First-principles data

* CdSiP2 (I-42d): HSE06 hybrid DFT (remark: without LO-TO splitting) highest-frequency Γ mode without LO–TO splitting 489 cm-1
* Mg2Zn3S3Te2 (R3m), +1% [1-100] uniaxial strain: PET-OMat-S (machine-learned potential) (remark: without LO-TO splitting) highest-frequency Γ mode without LO–TO splitting 347 cm-1
* AgHg2GaTe4 (I-42m), under biaxial strain of +1.2% in the (001) plane: PET-OMAD-S+D3(BJ) (machine-learned potential) (remark: without LO-TO splitting) highest-frequency Γ mode without LO–TO splitting 204 cm-1
* Sn7C (Cm): DFT (PBEsol) (remark: without LO-TO splitting) highest-frequency Γ mode without LO–TO splitting 522 cm-1
* MgHg3S2Te2 (R3m), under biaxial strain of +1% in the (0001) plane: DFT (PBEsol) (remark: without LO-TO splitting) highest-frequency Γ mode without LO–TO splitting 271 cm-1
* Ag3SO4F (P-43m), at 4 GPa: r2SCAN meta-GGA (remark: without LO-TO splitting) highest-frequency Γ mode without LO–TO splitting 1076 cm-1
* 2H-VTe2, lattice parameters set to MoTe2 values: rVV10 (remark: without LO-TO splitting) highest-frequency Γ mode without LO–TO splitting 279 cm-1
* SnGeO4 (Pmmm), +4.5% uniaxial strain along [100]: HSE06 hybrid DFT (remark: without LO-TO splitting) highest-frequency Γ mode without LO–TO splitting 868 cm-1